First-principles data

Crystal  Symmetry  Method  Volume [Å³ per atom]
S2Se2SnW  P3m1  PBE+D3(BJ)  20.8
HgZrO2Se  P4/mmm  PBEsol  18.4